DFT results

V6(P3O10)(P2O7)2 (P21/m) / r2SCAN+U / magnetic moment: 0.0 μB per atom